Task: estimate the binary-encounter-Bethe (BEB) theory on G0W0 levels//ωB97X-D3(BJ) result for gaseous InHI (name: hydridoiodoindium) (remark: not checked against measurements).
Answer: total EI cross section (10 eV) 0.414 Å², total EI cross section (12 eV) 1.79 Å², total EI cross section (15 eV) 3.82 Å², total EI cross section (20 eV) 6.37 Å², total EI cross section (30 eV) 9.16 Å² and total EI cross section (50 eV) 10.8 Å²

Task: estimate the HSE06 hybrid DFT result for an Ag dopant on a Si site (AgSi) in 4H-carborundum (4H polytype, charge -1, spin 1, on the hexagonal site of Si, about C3v symmetry, nucleus: Si with 4 C at 1.83 to 1.89 Å, 1.83 Å from the atom with the most spin, mean of 3 alike).
Answer: atomic spin population (Voronoi partitioning) 0.001 electrons, site-projected net spin of s character (PAW sphere) -0.002 electrons, spin-up minus spin-down p occupation in the atom's PAW sphere -0.005 electrons and d-orbital spin population in the atom's PAW sphere 0.006 electrons

Q: What does r2SCAN meta-GGA give for vacancy-mediated Ca diffusion in cubic hafnium(III) nitride (No. 225) (occupying the Hf lattice site, associated with a missing Hf atom) (remark: not checked against measurements)?
A: The vacancy–solute binding energy, positive for attraction is 0.02 eV.

Q: What does ωB97M-V//ωB97X-D3(BJ) give for gaseous IrCp(vtms)(CO) (name: carbonyl(cyclopentadienyl)(vinyltrimethylsilane)iridium)?
A: The ΔE for cation relaxation from the neutral equilibrium structure is -0.63 eV.

Task: estimate the ωB97M-V/C-PCM//B3LYP-D4 with no outer waters result for the displacement of 2 H2O from aqueous [Pt(C3H2O4)(H2O)2] by C3H2O4²⁻ to form [Pt(C3H2O4)2]²⁻ (ligand, in any protonation state: malonate) (remark: the same calculation in ωB97M-V/SMD missed its lab check; a structure keeps a stray imaginary mode).
Answer: decadic logarithm of the complexation constant at 25 °C 24.3

Task: estimate the DD-r2SCAN result for a Fe dopant on a B site (FeB) in c-boron nitride (total magnetization (μB): 4 for q = +1, 5 for q = 0, metastable minimum for q = +1) (remark: a lower electronic state was found; such values missed their lab check).
Answer: vertical emission energy for radiative electron capture at charge state +1 5.55 eV, Franck-Condon photoionization energy for electron release from charge 0 6.40 eV, Eem^vert (h⁺ capture, initial q = 0) 0.28 eV and vertical optical transition energy for hole ionization at q = +1 1.13 eV

Task: estimate the PBEsol on HSE06 geometries result for F on O's site next to Lu on Hf's site in monoclinic HfO2 (P21/c) (charge -1, spin 1/2, on the O site with 3 Hf at a mean 2.08 Å, about C1 symmetry, nucleus: Lu with 6 O at 2.14 to 2.32 Å and 1 F at 2.23 Å, part of the defect, 4.22 Å from the atom with the most spin).
Answer: atomic spin population (Voronoi partitioning) 0.001 electrons

Task: estimate the harmonic transition-state theory on optB88-vdW//rev-vdW-DF2 result for the reaction cyclo[CH(O)CHCHCHCHCH]* → cyclo[CCHCHCH(O)CHCH]* + H* on Ir(100) (remark: the same calculation in rev-vdW-DF2 missed its lab check on barriers).
Answer: 200 °C forward rate constant, log10(k/s⁻¹) 6.1, 300 °C forward rate constant, log10(k/s⁻¹) 7.2, 400 °C forward rate constant, log10(k/s⁻¹) 8.0 and log10 of the reverse rate constant in s⁻¹ at 300 °C, per site at unit coverages 7.2